DFT results

According to vdW-DF-cx, boron substituting for nitrogen (B_N) (next to 2 Hf and 4 Zr) in HfZrN2 (space group No. 123) (1 in 16) has a D(E) averaged from about 0.4 eV below to about 0.4 eV above E_F of 0.309 states/eV per atom.
According to r²SCAN, ThAl3 (space group No. 194) has a D(E) averaged from about 0.4 eV below to about 0.4 eV above E_F of 0.467 states/eV per atom and a highest Γ-point phonon frequency of the simulation cell of 328.9 cm^-1.
According to PBE, NaIn2 (space group P6/mmm) has a D(E) averaged from about 0.4 eV below to about 0.4 eV above E_F of 0.405 states/eV per atom.
At the PBEsol level, Si5C3 (space group No. 6) shows a D(E) averaged from about 0.4 eV below to about 0.4 eV above E_F of 0.145 states/eV per atom.
At the LDA level, Au2Hg6S3O (space group Pmm2) shows a D(E) averaged from about 0.4 eV below to about 0.4 eV above E_F of 0.374 states/eV per atom.
At the PBE level, CoNiSi4 (space group No. 166) shows a D(E) averaged from about 0.4 eV below to about 0.4 eV above E_F of 0.186 states/eV per atom.
According to PBE+D3(BJ), a neutral bismuth vacancy defect (Vac_Bi) in NaBi3 (space group No. 194) (24-atom cell) has a D(E) averaged from about 0.4 eV below to about 0.4 eV above E_F of 0.461 states/eV per atom.
According to LDA, Co3Cu2 (space group No. 164) has a D(E) averaged from about 0.4 eV below to about 0.4 eV above E_F of 0.828 states/eV per atom, a spin polarisation of the electronic states near the Fermi level of -30.24 % and a max. atomic spin moment m_s of 1.555 μ_B.
At the revPBE level, gold substituting for silver (Au_Ag) (site 1 of 2) in Ag3Cu3Sn2 (space group No. 25) (16.7% Au) shows a D(E) averaged from about 0.4 eV below to about 0.4 eV above E_F of 0.275 states/eV per atom.
According to AM05, a neutral silver vacancy defect (Vac_Ag) (site 2 of 3) in MgAg2 (space group No. 12) (36-atom cell) has a D(E) averaged from about 0.4 eV below to about 0.4 eV above E_F of 0.312 states/eV per atom.
According to PBE, neutral interstitial hydrogen (H_i) in BiPd (space group No. 194) (32-atom cell) has a D(E) averaged from about 0.4 eV below to about 0.4 eV above E_F of 0.448 states/eV per atom.
According to WC, NbO (space group Pm-3m) has a D(E) averaged from about 0.4 eV below to about 0.4 eV above E_F of 0.387 states/eV per atom.